When a surface Pt atom (bonded to 9 Pt; level with the surface's top heavy atom; one of 16 alike) of pristine platinum (111) substrate is calculated with r2SCAN+rVV10, the shortest bond length Pt-Pt is 2.77 Å and the longest bond length Pt-Pt is 2.79 Å.